Relaxed structures from a DFT study of Ir on Ga's site in GaAlSb2 (P-4m2)

They can include metastable forms and reference structures, such as a clean host or a free molecule. Learned potentials proposed many of the starting structures, and made any amorphous part.

A periodic cell (Al12Ga11IrSb24), relaxed in r2SCAN+rVV10:
48
Lattice="-4.3383 -8.6766 -6.1288 4.3383 -8.6766 6.1288 -8.6766 4.3383 6.1288" pbc="T T T"
Al -6.507 -6.558 -3.14
Sb -2.214 -13.005 -1.561
Sb -6.38 -4.369 -1.605
Sb -2.133 -4.381 -1.59
Sb -6.512 -8.693 -1.544
Sb -2.18 -8.699 -1.544
Ga -0.046 -13.051 -0.029
Ga -8.645 -8.707 0.04
Ga -4.343 -8.694 -0.013
Ga -8.459 -4.365 -0.007
Ga -4.27 -4.355 -0.034
Sb -0.03 -15.365 1.375
Sb -0.006 -2.039 1.371
Sb -4.357 -10.865 1.52
Sb 0.005 -10.866 1.537
Sb -8.636 -6.517 1.527
Sb -4.334 -6.519 1.498
Sb 0.014 -6.518 1.533
Sb -8.643 -2.197 1.518
Sb -4.365 -2.19 1.497
Al -2.181 -10.848 3.049
Al -10.869 -6.49 2.981
Al -2.178 -6.508 3.049
Al -10.873 -2.234 2.972
Al -2.159 -2.147 2.989
Al -6.489 -10.887 3.133
Al 2.165 -10.818 3.114
Al 2.168 -6.556 3.12
Al -6.484 -6.519 3.077
Al -6.497 -2.189 3.082
Sb -6.53 -8.684 4.623
Sb -2.286 -8.677 4.585
Sb -6.497 -4.352 4.617
Sb -2.176 -4.321 4.556
Sb -6.459 -0.017 4.616
Sb -6.367 -13.017 4.787
Sb 2.059 -8.691 4.802
Ga -0.185 -8.685 6.145
Ga -8.684 -4.356 6.11
Ga -4.318 -4.339 6.137
Ga -0.03 -4.345 6.114
Ga -8.651 0 6.087
Ga -4.394 -8.671 6.177
Sb -4.335 -6.488 7.7
Sb -0.057 -6.502 7.657
Sb -4.325 -2.205 7.708
Al -2.178 -6.474 9.275
Ir -4.316 -4.358 12.039

A periodic cell (Al12Ga11IrSb24, atomic moments summing to 1.2 μB), relaxed in r2SCAN+rVV10:
48
Lattice="-4.3383 -8.6766 -6.1288 4.3383 -8.6766 6.1288 -8.6766 4.3383 6.1288" pbc="T T T"
Al -6.52 -6.527 -3.064
Sb -2.179 -13.045 -1.542
Sb -6.515 -8.688 -1.518
Sb -2.161 -8.69 -1.523
Sb -6.498 -4.344 -1.537
Sb -2.178 -4.334 -1.546
Ga -4.335 -8.685 -0.007
Ga -8.68 -4.353 -0.024
Ga -4.337 -4.344 -0.006
Sb -0.009 -15.305 1.522
Sb -4.336 -10.862 1.508
Sb 0.009 -10.883 1.511
Sb -8.672 -6.514 1.516
Sb -4.341 -6.519 1.513
Sb 0 -6.496 1.51
Sb -8.674 -2.184 1.508
Sb -4.339 -2.173 1.514
Sb 0.004 -2.089 1.52
Al -6.504 -10.872 3.05
Al -2.165 -10.863 3.047
Al -10.835 -6.516 3.061
Al -6.509 -6.522 3.06
Al -2.171 -6.52 3.051
Al -10.838 -2.188 3.054
Al -6.509 -2.177 3.053
Al -2.175 -2.172 3.064
Sb -6.563 -13.022 4.645
Sb -6.51 -8.705 4.59
Sb -2.166 -8.694 4.584
Sb -2.167 -4.355 4.588
Sb -6.503 -4.349 4.592
Sb -6.504 0.001 4.589
Sb 2.234 -8.684 4.653
Ga -8.682 -8.753 6.107
Ga -4.337 -8.696 6.11
Ga 0.011 -8.692 6.108
Ga -4.331 -4.354 6.119
Ga -0.002 -4.356 6.12
Ga -8.671 -4.348 6.116
Ga -8.678 0.041 6.1
Ga -4.344 -0.011 6.133
Ir -8.669 4.32 6.125
Sb -4.334 -6.525 7.638
Sb -0.004 -6.521 7.642
Sb -4.338 -2.191 7.644
Al -6.499 -6.505 9.178
Al -2.171 -6.504 9.182
Al -6.507 -2.194 9.178

A periodic cell (Al12Ga11IrSb24, charge +2), relaxed in r2SCAN+rVV10:
48
Lattice="-4.3383 -8.6766 -6.1288 4.3383 -8.6766 6.1288 -8.6766 4.3383 6.1288" pbc="T T T"
Ir -4.329 -8.681 -6.038
Al -6.538 -6.523 -3.07
Sb -2.182 -13.001 -1.52
Sb -6.492 -8.684 -1.534
Sb -2.185 -8.69 -1.521
Sb -2.211 -4.357 -1.549
Sb -6.539 -4.345 -1.532
Ga -4.345 -12.992 0.005
Ga -4.344 -8.677 0.009
Ga -4.369 -4.35 -0.005
Ga -8.704 -4.348 0.029
Sb -0.013 -2.194 1.442
Sb -0.029 -15.182 1.453
Sb -4.345 -10.848 1.543
Sb -8.669 -6.528 1.513
Sb -4.326 -6.509 1.516
Sb 0.019 -6.532 1.548
Sb -8.675 -2.158 1.51
Sb -4.342 -2.175 1.507
Sb 0.012 -10.827 1.562
Al -10.842 -6.494 3.027
Al -6.492 -6.498 3.045
Al -10.846 -2.207 3.025
Al -6.509 -2.188 3.042
Al -2.188 -2.16 3.045
Al -2.173 -10.853 3.069
Al -6.535 -10.822 3.057
Al -2.162 -6.502 3.057
Sb -6.472 -8.667 4.594
Sb -2.125 -8.675 4.59
Sb -6.507 -4.342 4.588
Sb -2.149 -4.332 4.583
Sb -6.503 -0.015 4.58
Sb -6.633 -13.009 4.674
Sb 2.296 -8.669 4.698
Ga -8.686 -0.078 6.046
Ga -4.296 -8.675 6.113
Ga -8.654 -8.608 6.062
Ga -8.67 -4.343 6.099
Ga -4.331 -4.32 6.092
Ga -4.335 -0.001 6.101
Ga 0.016 -8.662 6.174
Sb -4.34 -6.487 7.611
Sb -4.33 -2.171 7.625
Sb -0.03 -6.47 7.671
Al -6.462 -6.526 9.189
Al -2.224 -6.525 9.189
Al -6.459 -2.138 9.188

A periodic cell (Al12Ga11IrSb24, charge -2), relaxed in r2SCAN+rVV10:
48
Lattice="-4.3383 -8.6766 -6.1288 4.3383 -8.6766 6.1288 -8.6766 4.3383 6.1288" pbc="T T T"
Al -6.493 -6.492 -3.058
Al -2.186 -6.489 -3.053
Al -2.165 -10.855 -3.042
Sb -2.175 -13.059 -1.548
Sb -6.531 -8.66 -1.509
Sb -2.141 -8.67 -1.523
Sb -6.452 -4.309 -1.53
Sb -2.138 -4.294 -1.533
Ga -8.658 -4.325 -0.062
Ga -0.038 -13.193 0.039
Ga -8.679 -8.677 0.041
Ga -4.328 -8.675 -0.015
Ga 0.002 -8.674 0.009
Ga -4.3 -4.308 0.003
Ga 0.016 -4.173 0.038
Sb -0.007 -15.431 1.547
Sb -4.34 -10.856 1.494
Sb 0.008 -10.908 1.485
Sb -8.677 -6.479 1.523
Sb -4.352 -6.504 1.514
Sb -0.022 -6.445 1.477
Sb -8.685 -2.177 1.524
Sb -4.326 -2.139 1.522
Sb 0.035 -1.938 1.547
Al -2.162 -10.841 3.038
Al 2.121 -6.556 3.047
Al -6.488 -10.907 3.068
Al 2.152 -10.8 3.056
Al -6.524 -6.527 3.076
Al -2.179 -6.507 3.052
Al -6.508 -2.144 3.061
Al -2.138 -2.149 3.068
Sb -6.554 -8.716 4.601
Sb -2.222 -8.678 4.585
Sb 2.208 -8.668 4.635
Sb -6.508 -4.332 4.594
Sb -2.176 -4.342 4.595
Sb -6.497 0.03 4.611
Sb -6.532 -13.028 4.658
Ga 0.002 -8.692 6.041
Ga -4.383 -8.686 6.122
Ga -4.338 -4.351 6.135
Ga 0.005 -4.376 6.122
Sb 0.016 -6.549 7.632
Sb -4.334 -6.52 7.664
Sb -4.347 -2.189 7.673
Al -2.132 -6.465 9.187
Ir -4.342 -4.346 12.154

A periodic cell (Al12Ga11IrSb24, charge -2, atomic moments summing to 1.2 μB), relaxed in r2SCAN+rVV10:
48
Lattice="-4.3383 -8.6766 -6.1288 4.3383 -8.6766 6.1288 -8.6766 4.3383 6.1288" pbc="T T T"
Al -2.216 -10.856 -3.117
Al -6.467 -6.501 -3.118
Al -2.227 -6.495 -3.107
Sb -6.514 -8.671 -1.555
Sb -2.167 -8.677 -1.571
Sb -6.424 -4.331 -1.558
Sb -2.185 -13.019 -1.546
Sb -2.114 -4.336 -1.541
Ga -8.65 -8.691 0.031
Ga -4.331 -8.673 -0.033
Ga -0.02 -8.68 -0.01
Ga -8.568 -4.328 -0.022
Ga -4.279 -4.321 -0.018
Ga -0.059 -13.075 0.055
Ga 0.02 -4.29 0.051
Sb -0.01 -15.344 1.421
Sb 0.002 -2.023 1.415
Sb -4.351 -10.842 1.494
Sb -0.005 -10.849 1.519
Sb -8.661 -6.495 1.527
Sb -4.341 -6.505 1.505
Sb 0.002 -6.51 1.522
Sb -8.676 -2.175 1.541
Sb -4.34 -2.159 1.515
Al -2.182 -10.833 3.048
Al -2.122 -2.166 3.016
Al -6.476 -10.88 3.114
Al 2.143 -10.801 3.109
Al 2.146 -6.565 3.114
Al -6.504 -6.521 3.08
Al -2.179 -6.511 3.06
Al -6.499 -2.156 3.076
Sb -6.563 -8.683 4.63
Sb -2.269 -8.675 4.6
Sb -6.505 -4.335 4.609
Sb -2.186 -4.331 4.588
Sb -6.487 0.003 4.628
Sb -6.423 -13.012 4.687
Sb 2.144 -8.688 4.71
Ga -0.078 -8.681 6.084
Ga -0.01 -4.359 6.117
Ga -4.404 -8.668 6.166
Ga -4.336 -4.344 6.156
Sb -0.011 -6.526 7.643
Sb -4.339 -6.5 7.707
Sb -4.333 -2.186 7.703
Al -2.139 -6.468 9.245
Ir -4.302 -4.341 12.08

A periodic cell (Al12Ga11IrSb24, charge -4), relaxed in r2SCAN+rVV10:
48
Lattice="-4.3383 -8.6766 -6.1288 4.3383 -8.6766 6.1288 -8.6766 4.3383 6.1288" pbc="T T T"
Al -2.217 -10.909 -3.075
Al -6.432 -6.46 -3.118
Al -2.232 -6.427 -3.06
Sb -6.504 -8.66 -1.58
Sb -2.154 -8.667 -1.608
Sb -2.159 -13.079 -1.532
Sb -6.459 -4.302 -1.534
Sb -2.104 -4.287 -1.497
Ga -4.313 -8.675 -0.053
Ga -8.684 -4.301 -0.072
Ga -8.658 -8.672 -0.003
Ga -0.025 -8.671 -0.038
Ir -12.97 -4.348 -0.007
Ga -4.294 -4.294 -0.006
Ga -0.064 -13.07 0.115
Ga 0.01 -4.294 0.126
Sb 0.033 -15.309 1.455
Sb -4.363 -10.847 1.475
Sb -0.032 -10.818 1.493
Sb -8.695 -6.478 1.51
Sb -4.354 -6.505 1.497
Sb -0.029 -6.542 1.52
Sb -8.7 -2.169 1.546
Sb -4.313 -2.128 1.516
Sb 0.036 -2.057 1.465
Al -2.195 -10.82 3.043
Al -2.094 -2.191 3.028
Al -6.49 -10.898 3.105
Al 2.108 -10.789 3.089
Al 2.127 -6.608 3.087
Al -6.53 -6.532 3.062
Al -2.199 -6.538 3.07
Al -6.496 -2.128 3.056
Sb -6.593 -8.69 4.622
Sb -2.237 -8.687 4.622
Sb -2.191 -4.356 4.603
Sb -6.498 -4.33 4.585
Sb -6.524 0.022 4.628
Sb -6.577 -13.018 4.671
Sb 2.348 -8.705 4.653
Ga 0.082 -8.69 5.993
Ga -4.409 -8.675 6.14
Ga 0.009 -4.391 6.118
Ga -4.343 -4.362 6.17
Sb 0.026 -6.564 7.625
Sb -4.355 -6.529 7.706
Sb -4.346 -2.167 7.678
Al -2.12 -6.453 9.218

A periodic cell (Al12Ga11IrSb24, charge -3, atomic moments summing to 0.6 μB), relaxed in r2SCAN+rVV10:
48
Lattice="-4.3383 -8.6766 -6.1288 4.3383 -8.6766 6.1288 -8.6766 4.3383 6.1288" pbc="T T T"
Al -2.197 -10.874 -3.06
Al -6.455 -6.469 -3.091
Al -2.209 -6.449 -3.052
Sb -2.146 -8.663 -1.563
Sb -2.163 -13.058 -1.537
Sb -6.517 -8.653 -1.548
Sb -6.456 -4.302 -1.531
Sb -2.118 -4.285 -1.51
Ga -8.668 -4.307 -0.062
Ga -8.665 -8.668 0.017
Ga -4.322 -8.668 -0.035
Ga -0.013 -8.669 -0.006
Ga -4.297 -4.298 -0.002
Ga -0.05 -13.132 0.087
Ga 0.015 -4.22 0.089
Sb 0.021 -15.372 1.5
Sb -0.007 -10.863 1.49
Sb -4.349 -10.847 1.481
Sb -8.687 -6.474 1.518
Sb -4.353 -6.499 1.508
Sb -0.02 -6.484 1.497
Sb -8.693 -2.167 1.538
Sb -4.32 -2.134 1.523
Sb 0.03 -1.985 1.504
Al -2.176 -10.828 3.04
Al -6.485 -10.892 3.082
Al 2.134 -10.794 3.073
Al 2.126 -6.572 3.072
Al -6.528 -6.524 3.072
Al -2.185 -6.516 3.059
Al -2.115 -2.168 3.05
Al -6.502 -2.132 3.062
Sb -6.574 -8.698 4.614
Sb -2.231 -8.678 4.601
Sb 2.252 -8.684 4.636
Sb -6.506 -4.326 4.593
Sb -2.185 -4.345 4.601
Sb -6.51 0.029 4.621
Sb -6.54 -13.011 4.653
Ga 0.029 -8.69 6.028
Ga -4.396 -8.677 6.132
Ga 0.007 -4.38 6.119
Ga -4.342 -4.351 6.153
Sb 0.022 -6.551 7.633
Sb -4.34 -6.52 7.685
Sb -4.346 -2.171 7.675
Al -2.124 -6.455 9.207
Ir -4.323 -4.342 12.17

A periodic cell (Al12Ga11IrSb24, charge -1, atomic moments summing to 0.6 μB), relaxed in r2SCAN+rVV10:
48
Lattice="-4.3383 -8.6766 -6.1288 4.3383 -8.6766 6.1288 -8.6766 4.3383 6.1288" pbc="T T T"
Al -6.478 -6.517 -3.07
Sb -2.167 -13.065 -1.53
Sb -6.513 -8.67 -1.509
Sb -2.137 -8.677 -1.504
Sb -6.497 -4.334 -1.532
Sb -2.156 -4.29 -1.532
Ga -8.718 -4.341 -0.055
Ga -0.012 -13.164 0.019
Ga -8.675 -8.667 0.02
Ga -4.329 -8.681 0.002
Ga -4.327 -4.316 -0.002
Sb -4.353 -10.862 1.521
Sb -0.01 -10.903 1.479
Sb -8.66 -6.489 1.524
Sb -4.338 -6.502 1.515
Sb -0.024 -6.443 1.468
Sb -8.657 -2.186 1.518
Sb -4.308 -2.14 1.513
Sb 0.057 -15.381 1.554
Sb 0.09 -1.993 1.569
Al -2.167 -10.855 3.046
Al -6.517 -10.904 3.087
Al -10.793 -6.524 3.116
Al -6.503 -6.52 3.069
Al -2.167 -6.504 3.051
Al -10.807 -2.158 3.098
Al -6.484 -2.155 3.056
Al -2.124 -2.144 3.056
Sb 2.15 -8.655 4.532
Sb -6.529 -8.706 4.598
Sb -2.193 -8.681 4.584
Sb -6.496 -4.336 4.593
Sb -2.157 -4.336 4.585
Sb -6.497 0.019 4.6
Sb -6.659 -13.022 4.717
Ga -4.356 -8.694 6.119
Ga 0.001 -8.665 6.082
Ir 4.177 -8.696 6.095
Ga 0.005 -4.358 6.128
Ga -8.661 -4.332 6.135
Ga -4.324 -4.344 6.121
Ga -8.663 0.145 6.141
Sb -4.329 -6.516 7.643
Sb -4.338 -2.179 7.648
Sb 0.005 -6.518 7.658
Al -6.528 -6.494 9.145
Al -6.547 -2.167 9.13
Al -2.164 -6.464 9.212

A periodic cell (Al12Ga11IrSb24, charge -1, atomic moments summing to 1.8 μB), relaxed in r2SCAN+rVV10:
48
Lattice="-4.3383 -8.6766 -6.1288 4.3383 -8.6766 6.1288 -8.6766 4.3383 6.1288" pbc="T T T"
Ir -4.328 -8.677 -6.099
Al -2.187 -10.863 -3.083
Al -6.491 -6.495 -3.081
Al -2.19 -6.49 -3.077
Sb -2.165 -8.678 -1.551
Sb -2.167 -13.028 -1.531
Sb -6.504 -8.673 -1.544
Sb -6.503 -4.331 -1.527
Sb -2.159 -4.327 -1.528
Ga -0.011 -13.024 0.018
Ga -4.33 -8.677 -0.015
Ga -8.698 -4.333 -0.028
Ga -4.33 -4.321 -0.003
Ga -0.001 -4.332 0.018
Sb 0.001 -15.225 1.487
Sb -4.341 -10.847 1.511
Sb 0.002 -10.839 1.523
Sb -8.678 -6.501 1.513
Sb -4.337 -6.505 1.51
Sb 0.005 -6.518 1.523
Sb -8.685 -2.174 1.521
Sb -4.333 -2.154 1.518
Sb 0.001 -2.133 1.485
Al -6.504 -10.864 3.074
Al -2.172 -10.844 3.06
Al 2.168 -10.826 3.075
Al -6.509 -6.512 3.058
Al -2.171 -6.513 3.061
Al 2.17 -6.536 3.078
Al -6.507 -2.162 3.055
Al -2.15 -2.175 3.052
Sb -6.578 -13.013 4.645
Sb -6.523 -8.68 4.598
Sb -2.178 -8.68 4.601
Sb -6.502 -4.337 4.592
Sb -2.175 -4.343 4.599
Sb -6.515 0.003 4.599
Sb 2.257 -8.684 4.652
Ga -4.35 -8.682 6.125
Ga 0.029 -8.676 6.094
Ga 0.002 -4.35 6.124
Ga -8.68 -4.34 6.114
Ga -4.338 -4.345 6.139
Ga -4.336 0.002 6.12
Sb -0.001 -6.517 7.648
Sb -4.339 -6.517 7.656
Sb -4.339 -2.167 7.651
Al -2.165 -6.488 9.205

A periodic cell (Al12Ga11IrSb24, charge +1, atomic moments summing to 0.6 μB), relaxed in r2SCAN+rVV10:
48
Lattice="-4.3383 -8.6766 -6.1288 4.3383 -8.6766 6.1288 -8.6766 4.3383 6.1288" pbc="T T T"
Al -6.526 -6.546 -3.105
Sb -6.46 -4.361 -1.574
Sb -2.172 -4.373 -1.575
Sb -2.204 -13.011 -1.543
Sb -6.501 -8.696 -1.54
Sb -2.183 -8.7 -1.536
Ga -8.653 -8.702 0.015
Ga -4.343 -8.693 -0.004
Ga -8.58 -4.364 0.003
Ga -4.321 -4.365 -0.027
Sb -0.027 -15.261 1.425
Sb -0.005 -2.141 1.418
Sb -4.355 -10.863 1.532
Sb 0.005 -10.846 1.547
Sb -8.647 -6.527 1.521
Sb -4.332 -6.523 1.505
Sb 0.012 -6.528 1.534
Sb -8.653 -2.189 1.515
Sb -4.352 -2.195 1.494
Al -10.847 -6.5 3.006
Al -2.173 -6.51 3.049
Al -10.853 -2.225 2.999
Al -2.177 -2.16 3.015
Al -6.512 -10.861 3.102
Al -2.18 -10.851 3.056
Al -6.485 -6.516 3.064
Al -6.496 -2.197 3.062
Sb -6.497 -8.681 4.614
Sb -2.208 -8.678 4.588
Sb -6.499 -4.354 4.605
Sb -2.168 -4.332 4.567
Sb -6.47 -0.025 4.599
Sb -6.498 -13.026 4.73
Sb 2.172 -8.681 4.743
Ga -8.692 -8.656 6.073
Ga -8.678 -4.352 6.099
Ga -4.323 -4.339 6.118
Ga -0.026 -4.334 6.121
Ga -8.666 -0.05 6.054
Ga -4.343 -8.68 6.153
Ga -0.085 -8.682 6.154
Sb -4.333 -6.494 7.66
Sb -0.041 -6.493 7.657
Sb -4.325 -2.199 7.672
Al -6.489 -6.504 9.211
Al -2.195 -6.51 9.231
Al -6.489 -2.183 9.211
Ir -4.327 -4.357 12.221

A periodic cell (Al12Ga11IrSb24, charge +1, atomic moments summing to 0.6 μB), relaxed in r2SCAN+rVV10 with forces of up to 0.13 eV/Å left:
48
Lattice="-4.3383 -8.6766 -6.1288 4.3383 -8.6766 6.1288 -8.6766 4.3383 6.1288" pbc="T T T"
Al -6.527 -6.493 -3.028
Sb -2.144 -13.01 -1.532
Sb -6.493 -8.667 -1.511
Sb -2.145 -8.667 -1.514
Sb -6.541 -4.311 -1.509
Sb -2.196 -4.325 -1.531
Ga -4.307 -13.003 -0.003
Ga -8.679 -8.658 -0.019
Ga -4.318 -8.659 0.001
Ga -8.741 -4.331 0
Ga -4.361 -4.323 0.012
Ir -12.929 -4.328 0.055
Sb -0.036 -15.236 1.53
Sb 0.05 -10.853 1.532
Sb -4.301 -10.836 1.508
Sb -8.681 -6.501 1.512
Sb -4.315 -6.499 1.522
Sb 0.043 -6.489 1.53
Sb -8.681 -2.154 1.505
Sb -4.326 -2.15 1.523
Sb -0.035 -2.108 1.519
Al -6.49 -10.815 3.002
Al -6.498 -6.496 3.042
Al -6.509 -2.16 3.04
Al -2.135 -10.85 3.051
Al -10.837 -6.484 3.055
Al -2.137 -6.499 3.053
Al -10.834 -2.173 3.054
Al -2.189 -2.164 3.096
Sb -6.612 -13 4.559
Sb -6.46 -8.678 4.574
Sb -2.082 -8.677 4.577
Sb -6.493 -4.329 4.577
Sb -2.137 -4.347 4.605
Sb -6.504 0.019 4.576
Sb 2.36 -8.674 4.669
Ga -8.628 -8.698 6.089
Ga -4.274 -8.688 6.083
Ga 0.096 -8.668 6.132
Ga -8.641 -4.328 6.117
Ga -4.323 -4.334 6.098
Ga -8.676 0.027 6.084
Sb -4.318 -6.514 7.596
Sb 0.026 -6.491 7.644
Sb -4.315 -2.163 7.607
Al -2.169 -6.519 9.136
Al -6.439 -6.518 9.175
Al -6.439 -2.149 9.179

A periodic cell (Al12Ga11IrSb24), relaxed in r2SCAN+rVV10:
48
Lattice="-4.3383 -8.6766 -6.1288 4.3383 -8.6766 6.1288 -8.6766 4.3383 6.1288" pbc="T T T"
Al -2.183 -10.823 -3.033
Al -6.536 -6.472 -2.988
Al -2.173 -6.482 -3.036
Sb -2.141 -13.027 -1.535
Sb -6.526 -8.656 -1.487
Sb -2.137 -8.652 -1.501
Sb -6.575 -4.286 -1.478
Sb -2.204 -4.301 -1.5
Ga -4.297 -13.015 0.002
Ga -4.324 -8.635 -0.005
Ir -12.895 -4.325 0.042
Ga -8.818 -4.312 -0.015
Ga -4.378 -4.303 0.036
Ga -0.021 -4.22 0.022
Sb 0.047 -10.885 1.514
Sb -4.291 -10.821 1.487
Sb -8.723 -6.481 1.515
Sb -4.342 -6.49 1.54
Sb 0.028 -6.463 1.522
Sb -8.714 -2.145 1.509
Sb -4.335 -2.13 1.545
Sb -0.048 -15.305 1.603
Sb -0.063 -2.021 1.6
Al -6.485 -10.807 2.959
Al -2.132 -10.847 3.049
Al -6.538 -2.133 3.046
Al -6.539 -6.495 3.052
Al -2.146 -6.506 3.059
Al -2.21 -2.172 3.144
Sb -6.642 -12.989 4.473
Sb -6.488 -8.693 4.567
Sb -2.056 -8.683 4.585
Sb 2.425 -8.684 4.62
Sb -2.148 -4.366 4.627
Sb -6.508 -4.315 4.579
Sb -6.552 0.053 4.579
Ga -8.644 -8.789 6.13
Ga -4.282 -8.702 6.056
Ga 0.175 -8.676 6.101
Ga -8.647 -4.326 6.141
Ga -4.338 -4.342 6.109
Ga -4.386 0.037 6.113
Sb -4.332 -6.54 7.584
Sb 0.05 -6.512 7.635
Sb -4.337 -2.149 7.595
Al -2.159 -6.511 9.096
Al -6.453 -6.52 9.165
Al -6.46 -2.165 9.175

A periodic cell (Al12Ga11IrSb24, charge -1, atomic moments summing to 0.6 μB), relaxed in r2SCAN+rVV10 with forces of up to 0.11 eV/Å left:
48
Lattice="-4.3383 -8.6766 -6.1288 4.3383 -8.6766 6.1288 -8.6766 4.3383 6.1288" pbc="T T T"
Al -2.142 -10.856 -3.008
Al -6.497 -6.495 -3.034
Al -2.144 -6.477 -3.011
Sb -2.154 -13.068 -1.532
Sb -6.529 -8.662 -1.496
Sb -2.139 -8.668 -1.502
Sb -6.519 -4.314 -1.505
Sb -2.163 -4.281 -1.506
Ga 0.004 -13.177 0.022
Ga -4.331 -8.671 -0.001
Ga -8.758 -4.329 -0.05
Ga -4.338 -4.312 0.015
Ga 0.003 -4.184 0.037
Sb -4.331 -10.857 1.506
Sb 0.005 -10.91 1.48
Sb -8.698 -6.487 1.513
Sb -4.348 -6.503 1.525
Sb -0.015 -6.451 1.48
Sb -8.693 -2.173 1.513
Sb -4.321 -2.14 1.529
Sb 0.032 -15.364 1.604
Sb 0.041 -1.988 1.6
Al -6.509 -10.891 3.035
Al -2.153 -10.854 3.047
Al -6.516 -2.147 3.046
Al -6.533 -6.521 3.058
Al -2.166 -6.509 3.054
Al -2.156 -2.152 3.092
Sb -6.649 -13.024 4.63
Sb -6.524 -8.717 4.577
Sb -2.144 -8.685 4.585
Sb 2.265 -8.679 4.553
Sb -6.509 -4.333 4.58
Sb -2.159 -4.348 4.601
Sb -6.533 0.032 4.586
Ga -4.337 -8.701 6.087
Ga 0.083 -8.686 6.066
Ir 4.278 -8.675 6.128
Ga -4.338 -4.353 6.115
Ga 0.019 -4.367 6.128
Ga -8.66 -4.336 6.138
Ga -4.373 0.012 6.133
Sb -4.335 -6.536 7.62
Sb 0.028 -6.536 7.645
Sb -4.348 -2.176 7.627
Al -6.514 -6.504 9.144
Al -6.531 -2.185 9.143
Al -2.159 -6.479 9.159

A periodic cell (Al12Ga11IrSb24), relaxed in r2SCAN+rVV10:
48
Lattice="-4.3383 -8.6766 -6.1288 4.3383 -8.6766 6.1288 -8.6766 4.3383 6.1288" pbc="T T T"
Al -6.467 -6.539 -3.09
Sb -2.165 -13.065 -1.507
Sb -6.497 -8.679 -1.514
Sb -2.145 -8.684 -1.491
Sb -6.523 -4.357 -1.534
Sb -2.173 -4.29 -1.539
Ga -4.337 -13.016 0.01
Ga -8.671 -8.661 0
Ga -4.335 -8.684 0.022
Ga -8.737 -4.358 -0.009
Ga -4.34 -4.327 -0.007
Sb 0.107 -15.362 1.515
Sb -0.025 -10.895 1.484
Sb -8.649 -6.51 1.537
Sb -4.326 -6.501 1.518
Sb -0.033 -6.45 1.465
Sb -8.638 -2.181 1.522
Sb -4.293 -2.148 1.507
Sb 0.147 -2.02 1.542
Sb -4.374 -10.865 1.554
Al -2.102 -2.137 3.033
Al -6.564 -10.878 3.101
Al -2.176 -10.865 3.057
Al -10.769 -6.529 3.137
Al -6.485 -6.51 3.066
Al -2.161 -6.501 3.056
Al -10.784 -2.17 3.106
Al -6.465 -2.164 3.053
Sb 2.147 -8.634 4.488
Sb -6.513 -8.688 4.598
Sb -2.175 -8.683 4.582
Sb -6.495 -4.336 4.592
Sb -2.142 -4.324 4.576
Sb -6.506 0.002 4.602
Sb -6.699 -13.02 4.758
Ga -8.67 -8.792 6.131
Ga -4.335 -8.694 6.117
Ga -0.001 -8.656 6.113
Ir 4.135 -8.707 6.099
Ga -8.659 -4.332 6.13
Ga -4.322 -4.331 6.106
Ga -8.679 0.114 6.122
Sb -4.337 -6.505 7.627
Sb -4.349 -2.17 7.631
Sb -0.012 -6.494 7.681
Al -6.537 -6.505 9.13
Al -6.555 -2.129 9.109
Al -2.209 -6.49 9.227

A periodic cell (Al24Ga23IrSb48, charge -2), relaxed in r2SCAN+rVV10:
96
Lattice="8.6766 0 -12.2576 4.3383 13.0149 -6.1288 8.6766 4.3383 12.2576" pbc="T T T"
Al 10.949 10.91 -15.413
Sb 10.885 8.708 -13.851
Sb 10.854 13.032 -13.798
Sb 15.194 13.005 -13.8
Ga 8.724 8.682 -12.306
Ga 13.014 8.669 -12.268
Ga 13.027 13.011 -12.279
Ga 8.638 4.261 -12.202
Sb 8.682 6.5 -10.774
Sb 13.003 6.491 -10.751
Sb 8.704 10.846 -10.785
Sb 8.621 2.078 -10.718
Sb 13.031 10.846 -10.742
Sb 17.357 15.186 -10.75
Al 6.504 2.214 -9.171
Al 10.785 2.165 -9.212
Al 6.529 6.493 -9.195
Al 10.832 6.498 -9.208
Al 6.545 10.809 -9.24
Al 15.2 10.844 -9.196
Al 10.851 10.86 -9.217
Sb 10.841 4.333 -7.66
Sb 6.503 8.66 -7.667
Sb 10.823 8.689 -7.688
Sb 15.184 8.672 -7.659
Sb 15.204 13.019 -7.653
Sb 6.469 4.347 -7.611
Sb 6.324 12.858 -7.592
Sb 10.833 13.011 -7.646
Ga 12.985 8.703 -6.173
Ga 8.582 12.966 -6.194
Ga 4.353 0.012 -6.139
Ga 4.315 4.341 -6.056
Ga 8.671 4.34 -6.136
Ga 12.999 4.347 -6.136
Ga 8.664 8.677 -6.14
Ga 4.379 8.774 -6.063
Ga 13.021 13.022 -6.141
Ga 17.391 13.041 -6.137
Sb 12.97 6.549 -4.652
Sb 4.502 11.021 -4.673
Sb 4.28 2.139 -4.555
Sb 8.668 2.167 -4.614
Sb 4.322 6.537 -4.587
Sb 8.66 6.512 -4.606
Sb 8.699 10.839 -4.602
Sb 13.032 10.853 -4.616
Sb 17.367 10.859 -4.615
Sb 13.02 15.19 -4.602
Sb 17.402 15.237 -4.639
Al 6.492 2.151 -3.072
Al 10.846 2.171 -3.079
Al 6.494 6.5 -3.057
Al 10.829 6.505 -3.072
Al 15.116 6.527 -3.111
Al 10.864 10.826 -3.075
Al 15.2 10.839 -3.069
Al 10.814 15.164 -3.095
Al 15.226 15.2 -3.093
Al 2.168 6.479 -3.047
Al 6.549 10.801 -3.038
Sb 15.273 4.405 -1.581
Sb 2.112 4.295 -1.513
Sb 6.48 4.326 -1.528
Sb 10.85 4.339 -1.527
Sb 6.532 8.652 -1.486
Sb 10.85 8.671 -1.515
Sb 15.184 8.671 -1.529
Sb 10.848 13.002 -1.537
Sb 15.206 13.027 -1.549
Ga 13.092 4.384 -0.082
Ga 4.299 4.299 -0.009
Ga 8.665 4.327 -0.02
Ir 17.282 4.393 -0.009
Ga 8.693 8.666 0.031
Ga 13.024 8.675 0.001
Ga 8.669 13.014 -0.013
Ga 13.029 13.022 -0.021
Sb 4.291 2.124 1.505
Sb 8.687 6.489 1.536
Sb 13.028 6.511 1.522
Sb 8.704 10.857 1.536
Sb 13.03 10.856 1.518
Sb 13.017 15.178 1.516
Al 6.499 6.495 3.054
Al 10.863 6.51 3.066
Al 10.875 10.881 3.09
Al 10.842 15.235 3.065
Sb 6.496 4.321 4.591
Sb 10.852 4.343 4.604
Sb 10.86 8.688 4.613
Sb 10.896 13.065 4.619
Ga 8.672 4.33 6.123
Ga 8.683 8.674 6.128
Sb 8.646 6.51 7.649
Al 10.765 6.404 9.27
